Calculated properties

When MnHg2Ge2 (Fmmm) is calculated with MACE-MPA-0 (machine-learned potential) (remark: not the ground state), the bulk modulus is 57 GPa. When MnAu2SiO4 (Pc) is calculated with r²SCAN, the largest spin moment on one atom is 4.520 μB. We ran PBEsol on InZn (C2/m) and found that its volume is 20.1 Å³ per atom. When NaSi (C2/c) (biaxial ε_∥ = +2.4%, (001) plane) is calculated with HSE06@PBE, the calculated smallest direct gap is 1.738 eV. We ran PBE on WC-type MoC and found that its density of states within about 0.2 eV of the Fermi level is 0.216 states/eV per atom and its mean Fermi velocity is 5.510 10⁵ m/s. We ran r²SCAN on V2NbNaO8 (Pmmn) and found that its net moment is 0.00 μB per atom. We ran WC on PtPd4Fe5 (P4/mmm) and found that its density of states within about 0.2 eV of the Fermi level is 0.634 states/eV per atom, its spin polarisation near the Fermi level is -53.65 % and its largest spin moment on one atom is 2.975 μB. We ran PBE on B6P (R-3m) (at 4.5 gigapascals) and found that its static permittivity is 7.8. We ran PBE+D3 on Al2SeS (P-6m2) and found that its elastic constant C13 is 10.55 GPa, its elastic constant C33 is 39.63 GPa, its elastic constant C44 is 8.15 GPa and its Poisson's ratio (Hill average) is 0.260. We ran HSE06@PBE on ZrPbO3 (P4mm) (biaxial ε_∥ = -0.75%, (001) plane) and found that its calculated band gap is 3.17 eV. We ran PET-OMAD-S (machine-learned potential) on SrGe2 (P-3m1) and found that its energy of formation is -0.54 eV per atom. When NbTaAg2O6 (R-3) is calculated with PBEsol, the hole mass (harmonic mean over directions) is 1.625 m_e, the shear modulus (Hill average) is 68.65 GPa, the Young's modulus (Hill average) is 184.4 GPa, the elastic constant C11 is 302.0 GPa and the elastic constant C12 is 130.3 GPa. When a freestanding sheet of In8Te4Se3S is calculated with PBEsol, the hole mass (harmonic mean over directions) is 0.211 m_e. We ran PBE+D3(BJ) on WMo2VTeO7 (Cm) and found that its density of states within about 0.4 eV of the Fermi level is 0.174 states/eV per atom. We ran SevenNet-0 (machine-learned potential) on Bi2RuCoO6 (P4/mmm) and found that its bulk modulus is 174 GPa. We ran PBEsol on InScN2 (P3m1) and found that its mean electron mass is 0.20 electron masses.